First-principles data

Crystal & Space group & System & Functional & Remark & E_vac − E_VBM [eV] \\
\hline
ordered Zr0.75Ti0.25O2(100) & Cmmm, no. 65 & thickness t = 10.1 Å & DFT (LDA) & - & 7.50 \\
BiAlO3(001) & Pcca, no. 54 & thickness t = 14.7 Å & r2SCAN+D4 & - & 5.87 \\
NaCuF3(100) & Pnma, no. 62 & thickness t = 11.1 Å & r2SCAN+D3(BJ) & - & 6.71 \\
Sn4PtS3Se7 & Cm & sheet, 1 layer & rev-vdW-DF2 & doubtful & 6.24 \\